Relaxed structures from a DFT study of an O vacancy holding one H in amorphous In-La oxide (In:La = 5:1)

They can include metastable forms and reference structures, such as a clean host or a free molecule. Learned potentials proposed many of the starting structures, and made any amorphous part.

A periodic cell (In50La10O90), relaxed in r2SCAN:
150
Lattice="12.7897 0 0 0 12.7897 0 0 0 12.7897" pbc="T T T"
O 2.544 2.35 0.273
O 9.909 5.405 0.359
O 3.34 5.482 0.545
O 1.833 12.214 0.507
In 6.086 1.545 0.639
In 3.918 11.963 0.592
La 3.516 7.768 0.668
La 7.53 6.74 0.889
O 7.565 9.224 0.868
O 4.713 10.118 1.015
O 10.822 8.589 1.052
In 9.131 3.57 1.379
In 9.439 10.149 1.364
O 5.122 3.395 1.513
O 0.354 7.014 1.545
O 9.141 12.344 1.483
O 11.848 11.232 1.577
In 11.017 6.571 1.736
O 4.612 0.64 1.8
In 12.703 9.207 1.863
In 10.993 0.383 1.993
O 0.142 1.197 2.036
O 7.575 1.964 1.996
O 5.565 7.332 2.205
In 3.269 2.498 2.255
O 1.531 3.883 2.368
O 7.776 4.745 2.414
O 10.466 2.485 2.534
In 1.164 12.043 2.506
O 1.736 9.991 2.614
O 9.272 6.998 2.844
In 12.478 3.062 2.925
O 11.866 5.1 3.031
O 2.818 7.311 3.018
La 6.411 9.563 3.122
In 8.079 0.209 3.187
In 1.291 5.841 3.182
In 6.464 3.293 3.317
O 8.803 10.3 3.33
O 2.597 0.605 3.514
O 6.418 11.93 3.48
In 4.634 6.248 3.711
In 4.65 0.13 3.971
O 4.659 2.353 3.981
O 11.713 9.282 3.967
O 10.038 0.317 4.063
In 9.531 8.575 4.246
In 2.874 9.119 4.153
In 8.092 5.888 4.345
O 0.193 12.237 4.332
O 4.454 10.428 4.353
O 7.674 1.844 4.575
O 3.141 4.947 4.564
O 6.113 5.02 4.592
O 7.375 7.924 4.599
In 9.82 2.336 4.787
O 11.98 2.978 5.011
O 9.385 4.37 4.997
In 11.359 5.194 5.123
O 0.491 6.281 5.122
La 11.152 11.395 5.342
In 1.55 0.539 5.436
O 10.646 7.148 5.438
O 4.391 7.563 5.367
In 4.124 3.433 5.737
In 12.476 8.311 5.691
O 1.735 8.76 5.832
O 5.278 0.129 6.019
O 9.607 9.555 6.127
O 2.798 11.779 6.218
O 2.74 1.971 6.428
La 2.496 6.484 6.399
In 4.813 10.844 6.414
In 7.042 1.296 6.496
O 8.28 6.369 6.625
O 5.93 2.988 6.769
La 6.188 7.275 6.84
O 9.248 2.056 6.863
O 0.08 0.903 6.977
O 12.604 10.338 6.956
In 12.458 2.917 7.207
O 11.23 4.612 7.184
O 6.528 9.75 7.196
In 9.812 7.643 7.377
O 3.983 4.783 7.464
In 1.836 10.29 7.489
In 8.412 10.682 7.453
In 3.608 0.502 7.712
O 10.354 11.697 7.73
La 8.861 4.371 7.832
O 11.99 7.853 7.765
O 3.747 9.447 7.755
O 7.726 12.641 7.883
O 0.899 4.377 8.057
In 9.702 0.745 8.414
O 5.002 11.859 8.543
In 12.281 5.92 8.624
In 5.513 3.739 8.696
O 2.044 6.657 8.708
O 9.306 9.267 8.729
In 11.531 9.999 8.738
O 2.037 12.146 8.709
O 6.931 5.385 8.791
O 10.106 6.242 8.946
In 0.233 0.412 9.054
O 11.489 1.897 9.108
O 4.254 1.914 9.169
O 7.203 2.542 9.227
In 2.695 4.725 9.166
O 5.249 7.725 9.152
In 5.407 9.871 9.152
O 1.377 9.325 9.529
In 3.149 8.053 9.779
La 6.254 0.387 10.031
O 12.312 11.518 10.068
O 9.622 3.98 10.336
O 4.622 4.962 10.321
O 9.145 0.861 10.377
In 6.311 6.455 10.474
O 7.051 10.182 10.504
O 11.21 9.064 10.645
O 1.326 0.866 10.821
O 2.216 3.696 10.819
O 12.262 6.145 10.826
In 9.019 9.194 10.791
O 4.092 9.706 10.908
La 2.107 11.208 10.898
In 10.094 5.929 11.038
In 3.25 1.847 11.064
In 10.79 2.33 11.139
In 7.728 3.317 11.062
In 0.273 8.152 11.082
O 8.418 7.264 11.28
O 4.085 12.681 11.429
O 2.139 7.276 11.543
O 5.575 2.481 11.624
O 6.892 4.968 12.065
O 9.601 10.79 12.07
In 11.717 11.045 12.066
O 5.614 7.522 12.184
In 6.01 9.628 12.227
In 8.934 0.063 12.262
O 6.853 12.72 12.302
O 11.298 0.437 12.449
O 12.31 3.121 12.354
In 4.813 4.381 12.416
O 8.984 2.368 12.487
La 1.205 4.843 12.49
O 0.551 9.726 12.479
In 0.649 1.345 12.749

A periodic cell (HIn50La10O89, charge +1), relaxed in r2SCAN:
150
Lattice="12.7897 0 0 0 12.7897 0 0 0 12.7897" pbc="T T T"
In 0.658 1.384 0.025
O 9.854 5.404 0.307
O 1.511 12.181 0.485
In 6.079 1.465 0.612
O 2.758 2.044 0.595
La 3.639 7.697 0.56
O 3.338 5.282 0.769
La 7.445 6.785 0.822
H 4.779 10.223 0.795
O 7.493 9.411 0.916
O 10.739 8.563 1.042
In 3.394 0.072 1.059
In 9.052 3.576 1.29
O 5.276 3.407 1.366
In 9.456 10.195 1.389
O 0.268 7.006 1.452
O 9.059 12.368 1.464
O 11.707 11.208 1.582
In 10.905 6.556 1.71
In 12.636 9.136 1.814
O 5.28 12.762 1.867
In 10.912 0.442 1.971
O 7.581 1.953 1.958
O 0.078 1.207 2.088
O 1.309 4.082 2.148
In 3.339 3.465 2.195
O 5.572 7.508 2.227
O 7.758 4.784 2.349
O 10.406 2.538 2.476
In 0.915 11.914 2.522
O 1.639 9.929 2.574
O 9.184 7.047 2.836
In 12.403 3.124 2.866
O 11.769 5.174 3.035
O 2.826 7.343 3.021
In 1.187 5.979 3.107
O 2.717 0.06 3.211
In 8.057 0.238 3.192
In 6.498 3.288 3.29
La 6.545 9.593 3.316
O 8.881 10.323 3.382
In 4.675 6.316 3.689
O 4.653 2.248 3.787
O 10.041 0.34 4.029
O 11.736 9.279 3.977
In 4.668 12.777 3.952
O 3.248 4.711 4.118
In 2.779 9.174 4.133
In 8.101 5.888 4.327
In 9.607 8.563 4.251
O 6.679 12.034 4.287
O 4.479 10.328 4.392
O 0.098 12.249 4.376
O 6.134 5.025 4.522
O 7.755 1.942 4.595
O 7.357 7.956 4.636
In 9.885 2.355 4.769
O 12.015 3.012 4.959
O 9.391 4.38 5.023
In 11.388 5.198 5.127
O 0.556 6.246 5.103
O 10.701 7.161 5.44
La 11.047 11.398 5.388
In 1.478 0.408 5.483
O 4.397 7.372 5.475
In 4.062 3.272 5.584
In 12.493 8.316 5.74
O 1.755 8.707 5.865
O 4.934 0.055 6.091
O 9.58 9.531 6.142
In 6.778 1.018 6.178
O 2.684 1.846 6.296
O 2.647 11.608 6.27
La 2.52 6.42 6.406
In 4.695 10.733 6.507
O 5.835 2.81 6.621
O 8.336 6.387 6.558
O 9.95 2.16 6.918
La 6.251 7.287 6.898
O 12.538 10.283 6.98
O 0.088 0.841 7.092
O 11.291 4.706 7.168
In 12.157 2.787 7.271
O 3.786 4.55 7.345
O 6.454 9.739 7.271
In 9.839 7.637 7.395
In 8.338 10.658 7.434
In 1.755 10.206 7.616
O 7.727 12.699 7.643
In 3.507 0.441 7.746
La 8.885 4.377 7.734
O 11.998 7.795 7.815
O 10.274 11.65 7.795
O 3.681 9.351 7.87
In 9.659 0.744 8.415
In 5.495 3.69 8.506
O 0.684 4.048 8.465
O 6.854 5.398 8.554
O 4.96 11.79 8.624
In 12.291 5.855 8.682
O 2.012 6.46 8.71
O 9.183 9.233 8.741
In 11.452 10.018 8.777
O 2.059 12.074 8.831
O 10.03 6.21 8.941
O 7.229 2.579 9.046
O 4.193 1.886 9.138
In 0.289 0.402 9.167
In 2.622 4.47 9.183
O 5.25 7.679 9.214
O 11.43 1.726 9.301
In 5.334 9.805 9.332
O 1.342 9.234 9.586
In 3.088 7.927 9.772
La 6.304 0.399 9.899
O 12.344 11.48 10.11
O 4.661 4.839 10.159
O 8.743 0.7 10.257
O 9.69 3.937 10.282
In 6.362 6.343 10.38
O 11.124 9.057 10.646
O 6.961 10.277 10.619
In 8.911 9.237 10.806
O 1.394 0.943 10.897
In 7.791 3.17 10.932
O 12.178 6.16 10.864
In 9.99 5.931 11.009
O 3.956 9.511 11.01
In 3.361 1.82 11.119
O 2.438 3.712 11.102
In 0.202 8.148 11.083
La 2.204 11.152 11.062
In 10.906 2.442 11.203
O 8.308 7.293 11.258
O 5.648 2.382 11.57
O 2.085 7.162 11.584
O 4.054 12.682 11.774
O 7.078 4.845 11.907
O 9.6 10.8 12.075
In 11.722 11.049 12.069
In 9.01 0.075 12.196
In 4.908 4.5 12.283
O 5.414 6.814 12.255
O 6.903 12.604 12.267
O 11.257 0.472 12.423
O 9.056 2.308 12.415
O 12.378 3.171 12.46
La 1.114 5.012 12.467
O 0.5 9.675 12.504
In 6.16 10.635 12.542

A periodic cell (HIn50La10O89, charge +1), relaxed in HSE06:
150
Lattice="12.7897 0 0 0 12.7897 0 0 0 12.7897" pbc="T T T"
In 0.642 1.396 0.029
O 9.868 5.406 0.315
O 1.502 12.201 0.486
In 6.105 1.47 0.602
O 2.723 2.081 0.584
La 3.656 7.641 0.582
O 3.328 5.26 0.718
La 7.45 6.764 0.824
H 4.804 10.213 0.767
O 7.503 9.396 0.93
In 3.374 0.118 1.028
O 10.732 8.57 1.083
In 9.072 3.567 1.295
O 5.264 3.406 1.361
In 9.45 10.195 1.394
O 0.24 7.021 1.483
O 9.072 12.368 1.463
O 11.72 11.225 1.596
In 10.895 6.559 1.723
O 5.244 0.029 1.806
In 12.625 9.153 1.795
In 10.913 0.441 1.98
O 7.584 1.94 1.973
O 0.067 1.224 2.089
In 3.326 3.497 2.168
O 1.289 4.108 2.155
O 5.561 7.449 2.23
O 7.766 4.766 2.316
O 10.409 2.529 2.482
In 0.929 11.933 2.529
O 1.598 9.933 2.585
In 12.394 3.131 2.885
O 9.18 7.026 2.851
O 11.746 5.169 3.045
O 2.824 7.32 3.049
In 1.153 5.993 3.112
O 2.759 0.016 3.174
In 8.063 0.217 3.199
In 6.503 3.276 3.268
La 6.544 9.564 3.302
O 8.902 10.29 3.384
In 4.684 6.296 3.727
O 4.684 2.242 3.796
In 4.703 0.039 3.905
O 10.04 0.328 4.037
O 11.73 9.283 4.024
O 3.28 4.667 4.094
In 2.731 9.167 4.119
O 6.622 11.917 4.077
In 8.089 5.877 4.328
In 9.595 8.54 4.263
O 4.481 10.178 4.424
O 0.123 12.265 4.391
O 6.159 4.989 4.481
O 7.74 1.874 4.618
O 7.355 7.932 4.644
In 9.869 2.338 4.79
O 11.985 3.018 4.965
O 9.363 4.362 5.017
In 11.357 5.192 5.128
O 0.544 6.228 5.104
La 11.059 11.341 5.338
O 10.697 7.154 5.446
In 1.471 0.391 5.542
In 4.061 3.259 5.578
O 4.425 7.219 5.564
In 12.496 8.294 5.753
O 1.758 8.683 5.866
O 5.011 0.02 6.043
O 9.57 9.527 6.143
In 6.777 1.089 6.265
O 2.748 1.788 6.281
O 2.673 11.613 6.287
La 2.504 6.394 6.425
In 4.712 10.719 6.471
O 5.825 2.853 6.639
O 8.341 6.392 6.579
O 9.929 2.172 6.938
La 6.271 7.318 6.928
O 12.554 10.276 6.992
O 0.128 0.911 7.131
O 11.239 4.704 7.165
In 12.125 2.813 7.291
O 6.47 9.762 7.273
O 3.736 4.495 7.359
In 9.839 7.647 7.397
In 8.35 10.669 7.426
In 1.773 10.205 7.621
O 7.743 12.709 7.647
In 3.548 0.411 7.747
La 8.862 4.398 7.744
O 11.992 7.774 7.804
O 10.283 11.666 7.75
O 3.706 9.392 7.864
In 9.671 0.738 8.416
O 0.655 4.126 8.431
In 5.471 3.705 8.527
O 6.825 5.412 8.559
O 5.001 11.822 8.627
In 12.219 5.858 8.683
O 2.098 6.499 8.714
O 9.201 9.259 8.735
In 11.446 10.057 8.766
O 2.065 12.085 8.835
O 10.01 6.223 8.953
O 4.217 1.864 9.144
O 7.213 2.601 9.056
In 0.296 0.414 9.176
In 2.595 4.507 9.176
O 5.271 7.713 9.236
O 11.428 1.731 9.307
In 5.341 9.837 9.326
O 1.359 9.25 9.588
In 3.107 7.959 9.795
La 6.306 0.429 9.922
O 12.327 11.504 10.105
O 4.654 4.83 10.184
O 8.757 0.704 10.256
O 9.691 3.948 10.294
In 6.351 6.353 10.384
O 11.136 9.072 10.612
O 6.973 10.244 10.629
In 8.93 9.232 10.795
O 1.37 0.949 10.904
In 7.797 3.184 10.933
O 12.172 6.184 10.858
O 2.382 3.705 11.049
In 9.988 5.934 11.023
O 3.951 9.556 10.98
In 3.322 1.834 11.086
In 0.208 8.17 11.062
La 2.2 11.171 11.06
In 10.896 2.443 11.199
O 8.33 7.301 11.274
O 5.692 2.388 11.576
O 2.077 7.188 11.604
O 4.016 12.729 11.746
O 7.086 4.861 11.89
O 9.608 10.793 12.08
In 11.718 11.074 12.066
In 9.014 0.071 12.194
In 4.945 4.49 12.286
O 5.427 6.808 12.265
O 6.913 12.591 12.259
O 11.245 0.475 12.426
O 9.051 2.316 12.415
O 12.376 3.173 12.432
La 1.111 5.01 12.445
O 0.467 9.694 12.491
In 6.202 10.617 12.543

A periodic cell (In50La10O90), relaxed in HSE06:
150
Lattice="12.7897 0 0 0 12.7897 0 0 0 12.7897" pbc="T T T"
O 2.514 2.359 0.276
O 9.928 5.42 0.361
O 3.323 5.455 0.509
O 1.838 12.216 0.521
In 6.083 1.546 0.63
In 3.909 11.953 0.598
La 3.533 7.714 0.691
La 7.525 6.725 0.882
O 7.538 9.2 0.857
O 4.696 10.104 0.989
O 10.805 8.612 1.096
In 9.392 10.14 1.341
In 9.156 3.572 1.376
O 5.116 3.397 1.5
O 9.146 12.338 1.473
O 0.324 7.049 1.605
O 11.88 11.263 1.597
O 4.602 0.649 1.769
In 11.005 6.583 1.754
In 12.678 9.234 1.872
In 10.988 0.379 2.005
O 0.128 1.216 2.034
O 7.567 1.953 1.986
In 3.269 2.512 2.237
O 5.559 7.296 2.218
O 1.521 3.893 2.393
O 7.794 4.738 2.378
O 10.466 2.48 2.535
In 1.151 12.065 2.511
O 1.696 10.012 2.635
In 12.472 3.065 2.95
O 9.262 7 2.852
O 11.85 5.095 3.034
O 2.827 7.303 3.054
La 6.404 9.547 3.107
In 8.072 0.199 3.172
In 1.273 5.852 3.186
In 6.474 3.295 3.28
O 8.773 10.268 3.303
O 6.397 11.926 3.415
O 2.619 0.589 3.515
In 4.65 6.242 3.76
In 4.68 0.179 3.947
O 4.67 2.363 3.955
O 11.707 9.301 4.008
O 10.024 0.306 4.066
In 2.823 9.131 4.142
In 9.521 8.578 4.25
In 8.088 5.889 4.34
O 0.199 12.274 4.346
O 4.475 10.308 4.375
O 6.148 4.99 4.55
O 7.673 1.821 4.565
O 3.17 4.922 4.583
O 7.369 7.92 4.599
In 9.805 2.332 4.791
O 11.954 2.983 5.02
O 9.377 4.371 4.978
In 11.34 5.196 5.121
O 0.488 6.265 5.12
La 11.174 11.379 5.333
In 1.583 0.521 5.446
O 10.649 7.154 5.432
O 4.424 7.444 5.468
In 4.14 3.404 5.736
In 12.485 8.291 5.696
O 1.742 8.731 5.837
O 5.31 0.089 5.975
O 9.595 9.569 6.118
O 2.804 11.757 6.23
O 2.807 1.916 6.412
La 2.506 6.444 6.4
In 4.814 10.838 6.394
In 7.042 1.282 6.48
O 8.296 6.383 6.63
O 5.926 2.955 6.784
O 9.237 2.078 6.868
La 6.225 7.334 6.87
O 0.158 0.958 7.006
O 12.615 10.328 6.971
In 12.44 2.934 7.221
O 11.206 4.612 7.178
O 6.54 9.782 7.205
In 9.821 7.658 7.369
In 8.421 10.703 7.444
O 3.942 4.699 7.479
In 1.846 10.274 7.501
In 3.606 0.478 7.737
O 10.361 11.723 7.699
La 8.847 4.395 7.832
O 11.988 7.837 7.754
O 3.771 9.484 7.753
O 7.74 12.657 7.88
O 0.86 4.409 8.085
In 9.705 0.757 8.401
O 5.026 11.885 8.545
In 12.234 5.92 8.622
In 5.499 3.733 8.696
O 2.133 6.665 8.704
O 9.316 9.293 8.716
In 11.522 10.03 8.733
O 2.039 12.133 8.721
O 6.906 5.391 8.771
O 10.087 6.255 8.944
In 0.247 0.419 9.06
O 11.501 1.898 9.092
O 4.249 1.892 9.19
In 2.681 4.725 9.168
O 5.268 7.755 9.17
In 5.407 9.901 9.15
O 7.187 2.562 9.267
O 1.401 9.326 9.537
In 3.166 8.059 9.805
La 6.232 0.428 10.034
O 12.307 11.532 10.064
O 9.623 4 10.336
O 4.623 4.954 10.319
O 9.21 0.879 10.375
In 6.292 6.444 10.462
O 7.044 10.144 10.519
O 11.21 9.07 10.614
O 1.325 0.855 10.834
O 2.221 3.688 10.811
O 12.255 6.17 10.812
In 9.021 9.195 10.773
O 4.093 9.718 10.892
La 2.1 11.209 10.905
In 10.094 5.942 11.039
In 3.241 1.836 11.078
In 10.79 2.341 11.111
In 7.742 3.335 11.073
In 0.274 8.175 11.069
O 8.433 7.274 11.287
O 4.076 12.677 11.445
O 5.546 2.483 11.637
O 2.13 7.31 11.566
O 6.887 4.973 12.051
O 9.603 10.788 12.064
In 11.708 11.067 12.066
O 5.598 7.489 12.188
In 5.985 9.583 12.214
In 8.954 0.079 12.253
O 12.317 3.108 12.309
O 6.888 12.778 12.264
In 4.816 4.376 12.403
O 11.297 0.431 12.46
O 8.995 2.391 12.482
La 1.205 4.817 12.462
O 0.512 9.747 12.466
In 0.636 1.341 12.752

A periodic cell (In50La10O90), relaxed in r2SCAN:
150
Lattice="12.7897 0 0 0 12.7897 0 0 0 12.7897" pbc="T T T"
In 0.88 1.376 0.091
O 9.895 5.378 0.299
O 1.576 12.12 0.461
In 6.071 1.485 0.623
O 2.976 1.826 0.635
La 3.724 7.893 0.57
O 3.35 5.253 0.801
La 7.461 6.751 0.797
O 7.449 9.392 0.829
O 10.729 8.54 1.034
O 4.502 10.26 0.969
In 3.623 12.326 1.05
In 9.085 3.555 1.289
In 9.418 10.163 1.345
O 5.341 3.441 1.366
O 0.28 6.984 1.479
O 9.074 12.344 1.456
O 11.731 11.201 1.582
In 10.932 6.527 1.719
In 12.614 9.123 1.817
O 5.471 0.009 1.949
In 10.936 0.425 1.944
O 7.628 1.966 1.936
O 0.125 1.174 2.088
O 1.355 4.014 2.133
In 3.386 3.371 2.152
O 5.62 7.451 2.217
O 7.804 4.778 2.348
O 10.449 2.512 2.465
In 0.955 11.914 2.503
O 1.58 9.902 2.609
O 9.213 7.025 2.83
In 12.44 3.09 2.868
O 11.808 5.131 3.027
O 2.868 7.358 3.015
In 1.273 5.933 3.096
O 2.843 12.643 3.111
In 8.04 0.221 3.157
La 6.469 9.587 3.205
In 6.532 3.283 3.28
O 8.814 10.286 3.322
In 4.681 6.279 3.669
O 4.653 2.255 3.779
In 4.707 0.019 3.962
O 10.043 0.316 4.013
O 11.7 9.296 3.984
O 3.239 4.701 4.118
In 2.782 9.192 4.118
In 9.562 8.56 4.244
In 8.121 5.875 4.314
O 4.518 10.262 4.434
O 6.726 12.078 4.398
O 0.129 12.253 4.368
O 6.154 5 4.513
O 7.777 1.949 4.577
O 7.349 7.946 4.595
In 9.905 2.331 4.759
O 12.039 2.977 4.962
O 9.422 4.364 5.022
In 11.421 5.183 5.114
O 0.587 6.229 5.078
O 10.715 7.149 5.413
La 11.064 11.379 5.365
O 4.419 7.278 5.496
In 1.457 0.365 5.559
In 4.066 3.259 5.584
In 12.506 8.297 5.706
O 1.768 8.682 5.85
O 4.915 0.055 6.098
In 6.8 0.965 6.138
O 9.587 9.528 6.126
O 2.683 1.823 6.296
O 2.648 11.566 6.262
La 2.535 6.399 6.421
O 8.373 6.379 6.539
In 4.712 10.725 6.507
O 5.838 2.758 6.615
O 9.985 2.147 6.924
La 6.285 7.284 6.865
O 12.551 10.265 6.975
O 0.084 0.813 7.134
O 11.351 4.696 7.159
In 12.174 2.766 7.287
O 6.475 9.725 7.271
O 3.784 4.501 7.354
In 9.882 7.621 7.384
In 8.354 10.649 7.425
In 1.772 10.166 7.611
O 7.751 12.689 7.636
La 8.921 4.369 7.726
In 3.532 0.434 7.765
O 12.042 7.757 7.784
O 10.293 11.637 7.791
O 3.699 9.315 7.852
In 9.686 0.732 8.423
In 5.528 3.665 8.493
O 0.7 3.98 8.529
O 6.886 5.377 8.529
O 4.979 11.765 8.597
In 12.346 5.833 8.688
O 2.023 6.39 8.743
O 9.196 9.211 8.721
In 11.467 10.021 8.773
O 2.076 12.052 8.821
O 10.066 6.186 8.927
O 7.27 2.575 9.044
In 0.33 0.398 9.214
O 4.207 1.875 9.159
In 2.654 4.385 9.218
O 5.273 7.643 9.183
O 11.455 1.697 9.336
In 5.361 9.772 9.299
O 1.381 9.198 9.577
In 3.122 7.872 9.78
La 6.335 0.366 9.895
O 4.689 4.831 10.133
O 12.377 11.459 10.122
O 8.744 0.655 10.244
O 9.76 3.911 10.294
In 6.388 6.321 10.36
O 11.138 9.011 10.603
O 6.981 10.284 10.578
In 8.924 9.225 10.791
O 1.486 0.909 10.916
In 7.842 3.154 10.929
O 12.214 6.142 10.863
In 10.029 5.916 10.999
O 4.015 9.471 10.976
La 2.241 11.106 11.049
In 0.221 8.138 11.077
In 3.471 1.747 11.198
O 2.545 3.671 11.181
O 8.34 7.271 11.235
In 10.996 2.425 11.255
O 5.667 2.367 11.565
O 2.12 7.188 11.607
O 4.171 12.535 11.709
O 7.098 4.828 11.883
O 9.635 10.78 12.054
In 11.76 11.076 12.094
In 9.02 0.061 12.192
O 5.427 6.805 12.234
In 4.892 4.531 12.276
O 6.918 12.61 12.263
O 11.248 0.453 12.429
O 9.107 2.297 12.406
O 12.509 3.114 12.486
La 1.189 5.04 12.489
O 0.494 9.651 12.505
In 6.094 10.644 12.481

A periodic cell (HIn50La10O89, net moment 1 μB), relaxed in r2SCAN:
150
Lattice="12.7897 0 0 0 12.7897 0 0 0 12.7897" pbc="T T T"
O 2.504 2.399 0.274
O 9.886 5.408 0.35
O 1.841 12.237 0.507
In 6.075 1.593 0.599
O 3.324 5.511 0.553
La 3.503 7.732 0.6
In 3.978 11.903 0.594
La 7.523 6.781 0.914
O 7.524 9.284 0.973
O 10.78 8.584 1.081
In 9.089 3.563 1.332
In 9.438 10.185 1.397
O 5.093 3.425 1.525
O 0.317 7.004 1.511
O 9.129 12.368 1.49
H 4.006 10.391 1.561
O 11.796 11.206 1.589
In 10.984 6.562 1.731
O 4.605 0.667 1.755
In 12.678 9.195 1.865
In 10.995 0.381 2.007
O 7.553 1.981 1.979
O 0.141 1.197 2.053
O 5.543 7.422 2.226
In 3.255 2.491 2.251
O 1.512 3.897 2.373
O 7.784 4.753 2.432
O 10.439 2.5 2.516
In 1.186 12.035 2.499
O 1.672 9.971 2.67
In 12.456 3.069 2.911
O 9.247 6.997 2.869
O 11.838 5.108 3.034
O 2.791 7.299 2.971
In 8.065 0.239 3.18
In 1.249 5.859 3.152
In 6.449 3.307 3.301
La 6.477 9.541 3.257
O 8.836 10.309 3.387
O 6.411 11.923 3.412
O 2.611 0.603 3.507
In 4.596 6.239 3.661
In 4.668 0.145 3.943
O 4.662 2.36 3.984
O 11.709 9.244 3.986
O 10.03 0.328 4.064
In 2.884 9.1 4.152
In 9.585 8.564 4.254
O 0.2 12.237 4.322
In 8.084 5.871 4.366
O 4.464 10.428 4.37
O 7.662 1.857 4.571
O 3.15 4.94 4.579
O 6.09 5.047 4.572
O 7.408 7.914 4.671
In 9.809 2.346 4.774
O 11.965 2.986 5.003
O 9.369 4.381 5.058
In 11.361 5.184 5.133
O 0.475 6.285 5.109
O 4.359 7.6 5.287
La 11.155 11.395 5.331
In 1.565 0.541 5.42
O 10.606 7.112 5.479
In 12.473 8.306 5.72
In 4.168 3.443 5.754
O 1.742 8.735 5.841
O 5.295 0.153 5.996
O 9.614 9.537 6.139
O 2.802 11.778 6.225
O 2.763 1.979 6.417
La 2.479 6.45 6.379
In 4.812 10.883 6.424
In 7.054 1.308 6.513
O 5.988 3.037 6.796
O 8.167 6.35 6.777
La 6.126 7.375 6.767
O 9.25 2.047 6.85
O 12.612 10.329 6.942
O 0.114 0.904 6.961
In 12.494 2.916 7.203
O 11.253 4.604 7.196
O 6.53 9.774 7.159
In 9.778 7.635 7.398
O 4.049 4.805 7.485
In 1.843 10.277 7.484
In 8.431 10.682 7.457
In 3.582 0.506 7.722
O 10.381 11.697 7.701
La 8.911 4.344 7.832
O 11.982 7.852 7.773
O 3.757 9.402 7.761
O 7.74 12.628 7.878
O 0.943 4.408 8
In 9.722 0.737 8.395
O 4.983 11.838 8.515
In 12.295 5.922 8.624
O 2.045 6.665 8.684
O 9.333 9.277 8.734
In 11.558 9.99 8.739
O 2.029 12.132 8.71
In 5.522 3.682 8.754
In 0.231 0.412 9.047
O 10.123 6.246 8.952
O 11.521 1.922 9.064
O 5.323 7.695 9.125
O 4.234 1.91 9.165
In 2.717 4.744 9.164
In 5.414 9.854 9.155
O 7.199 2.382 9.253
O 7.141 5.061 9.275
O 1.334 9.331 9.516
In 3.132 8.07 9.731
La 6.25 0.353 10.033
O 12.305 11.525 10.076
O 9.695 3.978 10.317
O 4.603 5.012 10.328
O 9.308 0.796 10.378
O 7.081 10.196 10.446
In 6.312 6.493 10.542
O 11.213 9.075 10.664
O 1.323 0.874 10.816
O 2.204 3.702 10.8
O 12.271 6.143 10.825
In 9.031 9.205 10.789
O 4.036 9.678 10.874
La 2.081 11.219 10.913
In 7.714 3.483 10.951
In 10.1 5.935 11.035
In 3.248 1.852 11.084
In 10.786 2.316 11.118
In 0.269 8.152 11.091
O 8.429 7.283 11.315
O 4.066 12.669 11.443
O 2.138 7.269 11.515
O 5.466 2.507 11.604
O 9.574 10.793 12.093
In 11.694 11.044 12.069
O 6.848 4.993 12.181
O 5.637 7.637 12.21
In 6.059 9.789 12.247
In 8.938 0.1 12.268
O 6.867 12.767 12.288
O 8.903 2.407 12.414
O 12.295 3.106 12.353
In 4.782 4.387 12.419
O 11.305 0.433 12.488
La 1.173 4.811 12.476
O 0.54 9.725 12.493
In 0.642 1.328 12.755
